Computed values

GePbSi4 (Imm2)
functional: HSE06 hybrid DFT
calculated band-gap energy: 0.64 eV

ordered Ta0.25Nb0.75B (Cm)
functional: DFT (PBEsol)
ΘD (elastic): 708.0 K